Simulation summary

crystal	symmetry	method	remark	enthalpy of mixing ΔH_mix from the Fd-3m end members NaBiSe2 and NaSbSe2 [meV/atom]
Na2BiSbSe4	Imma	TPSS	doubtful: it includes the strain energy of another functional's geometry	1.099